Calculated properties

* Co2Cu4Al (Cm): DFT (PBEsol) lattice constant a 4.433 Å, lattice constant b 2.554 Å, lattice constant c 14.26 Å, density 8.254 g/cm³, mean distance to the nearest neighbour 2.480 Å, mean distance from Co to its 12 nearest neighbours 2.504 Å
* Li2PdI6, magnesium replacing lithium (MgLi) in a sheet, 1 of 8 replaced: r2SCAN meta-GGA lattice constant a 7.128 Å, height between the outermost atoms 3.234 Å, mean distance from the doped site to its 6 nearest neighbours 2.907 Å, change in area per atom 0.091 %
* Ag5Al3 (C2/m): r2SCAN meta-GGA lattice constant a 11.88 Å, lattice constant b 2.946 Å, lattice constant c 9.492 Å, density 7.818 g/cm³, mean distance to the nearest neighbour 2.752 Å, β of the conventional cell 127.5 °
* Ti2PtAl3 (P63/mmc): DFT (PBEsol) lattice constant a 5.142 Å, lattice constant c 8.064 Å
* TiS3 (P21/m), iodine replacing sulfur (IS) (site 1 of 3), 4.17% I doping: r2SCAN+D3(BJ) lattice constant a 4.972 Å, lattice constant b 3.405 Å, lattice constant c 8.965 Å, mean distance from the doped site to its nearest neighbour 2.571 Å, change in volume per atom 2.278 %
* NiCu5Al4 (P3m1), tin replacing aluminum (SnAl) (site 1 of 4), 25% Sn doping: DFT (PBEsol) lattice constant a 2.775 Å, lattice constant c 21.22 Å, mean distance from the doped site to its 12 nearest neighbours 2.930 Å, change in volume per atom 9.440 %
* 6H-BaRuO3 (P63/mmc), nitrogen replacing oxygen (NO) (site 1 of 2), 1 of 18 replaced: r2SCAN meta-GGA lattice constant a 5.722 Å, lattice constant c 14.03 Å, mean distance from the doped site to its 2 nearest neighbours 1.886 Å, change in volume per atom 0.494 %
* Sc5CSe4 (I4/m): r2SCAN meta-GGA lattice constant a 8.463 Å, lattice constant c 5.312 Å
* ZrVO4 (C2/m), F substituting for O (site 2 of 4), 4.17% F: HSE06 hybrid DFT lattice constant a 12.73 Å, lattice constant b 3.861 Å, lattice constant c 6.698 Å, mean distance from the doped site to its nearest neighbour 2.005 Å, change in volume per atom 0.562 %
* Cs2LiMnH6 (P-3): r2SCAN meta-GGA lattice constant a 6.211 Å, lattice constant c 4.894 Å
* NpRh3 (R-3m): DFT (PBEsol) lattice constant a 5.601 Å, lattice constant c 6.849 Å, density 14.61 g/cm³, mean distance to the nearest neighbour 2.797 Å, mean distance from Np to its 12 nearest neighbours 2.799 Å
* Mg2RhAu (Fm-3m): r2SCAN meta-GGA lattice constant a 6.324 Å